Calculated properties

Ba4Ru3O10 in Cmce by r²SCAN => enthalpy of formation -2.16 eV per atom
SiAsH in Pna21 by r²SCAN => enthalpy of formation 0.11 eV per atom
TlCu2NbS4 in P2 by r2SCAN+rVV10 => enthalpy of formation -0.71 eV per atom
Na4CdO3 in P-1 by r²SCAN => enthalpy of formation -1.34 eV per atom
Cs7Au5O2 in Immm by GGA-PBE => enthalpy of formation -0.63 eV per atom
Ta4W2OsSi2 in I4/mcm, no spin by GGA-PBE => enthalpy of formation -0.29 eV per atom
CoFeO2(OH)2 in P21/c by r2SCAN+U => enthalpy of formation -1.30 eV per atom
Li2Ti2O5 in Ccc2 by GGA-PBE => enthalpy of formation -2.76 eV per atom
monoclinic La2NiMnO6 by GGA-PBE => enthalpy of formation -2.45 eV per atom
K2MgSbI in Pmmn by optB86b-vdW => enthalpy of formation -0.94 eV per atom
orthorhombic BiSbSe3 by r2SCAN+D4 => enthalpy of formation -0.35 eV per atom
MgFeCo in Imma by GGA-PBE => enthalpy of formation 0.03 eV per atom
Ni4CuAl3 in R-3m by GGA-PBE => enthalpy of formation -0.52 eV per atom
VCr2GeB4 in Pmmm, no spin by r²SCAN => enthalpy of formation -0.34 eV per atom
Tl2PS3 in P-1 by r2SCAN+rVV10 => enthalpy of formation -0.47 eV per atom
NaLiCoN in Amm2 by r²SCAN => enthalpy of formation -0.21 eV per atom
RbFeS2 in C2 by r²SCAN => enthalpy of formation -0.93 eV per atom
δ-V2O5 in C2/c by r²SCAN => enthalpy of formation -2.38 eV per atom; vs measured: V2O5 (orthorhombic, Pmmn): formation enthalpy -1551 kJ/mol (298 K)
GaZr4Se4S4 in F-43m by GGA-PBE => enthalpy of formation -1.31 eV per atom
Ti4C3N in Pm-3m by r²SCAN => enthalpy of formation -1.26 eV per atom
Ra2PbSn2S5 in P-1 by r2SCAN+rVV10 => enthalpy of formation -1.29 eV per atom
Cr2H(NH2)5 in P1 by r²SCAN => enthalpy of formation -0.41 eV per atom
Re3O8 in Cmmm by GGA-PBE => enthalpy of formation -1.54 eV per atom
CsKAu2S4 in P4/mnc by r²SCAN => enthalpy of formation -0.69 eV per atom